Calculated properties

* Cu2HgSiSe4 (I-4, #82), Bi_Si defect, 1/4 substitution: vdW-DF calculated gap between filled and empty levels 0.000 eV
* InAl2As2Sb (P3m1, #156): GGA-PBEsol calculated gap between filled and empty levels 0.000 eV
* CoSi (R3), Bi substituting for Si (site 2 of 2), under +1.6% of biaxial strain in the (111) plane, 1 in 16: r²SCAN calculated gap between filled and empty levels 0.000 eV
* ordered Ga0.875Al0.125P0.75Sb0.25 (Pm, #6): GGA-PBE calculated gap between filled and empty levels 0.117 eV
* ordered GaTe0.25Se0.25S0.5 (P3m1, #156), Bi_Se defect, 1/4 substitution: PBE+D3(BJ) calculated gap between filled and empty levels 0.000 eV
* ordered Mg0.8Cd0.2O (I4/m, #87), Cu_Cd defect, 1/4 substitution: HSE06 calculated gap between filled and empty levels 3.006 eV, net spin moment of the cell 1 μB, largest spin moment on one atom 0.739 μB
* 2H-molybdenum(IV) sulfide, neutral S_Mo defect, biaxial ε_∥ = +1% on (0001), 24 atoms/cell: HSE06 calculated gap between filled and empty levels 0.496 eV
* ordered Ge0.25Si0.75 (Pmn2_1, #31), neutral v_Si defect (next to 1 Ge and 3 Si), 32-site supercell: LDA calculated gap between filled and empty levels 0.000 eV